Calculated properties

Within r²SCAN, orthorhombic Al₆P₂As₃Sb (space group Pmm2, #25) is found to have a transverse acoustic velocity vT in polycrystalline form of 3.614 km s⁻¹ and a Debye temperature from elastic wave velocities of 420.2 K.
Within GGA-PBEsol, the (100) surface of Sr2AgAl (space group P21/m) (11.9 Å film) is found to have a DOS near EF (about ±0.2 eV) of 0.789 states/eV per atom.